- SnSi₃ in R3̄m: WC near-Fermi-level density of states (DOS, window half-width ≈ 0.4 eV) 0.095 states/eV per atom
- Ta₂NbC₃ (101̄0) surface in P3̄m1, 5.4 Å slab: LDA E_vac − EF 4.55 eV
- KAg₃Se₂ in C2/m: PBE (remark: doubtful: it includes the strain energy of another functional's geometry) enthalpy of formation -0.41 eV/atom
- Pb₅SSe₄ in Immm: PBE (remark: doubtful) me* 0.13 m0